How well do first-principles methods describe Ba2InSbO6 (Fm-3m)?

Lattice constant a. Calculations give 8.296 Å with DFT-r2SCAN. In the lab it is 8.269 Å (cubic, doubled perovskite cell).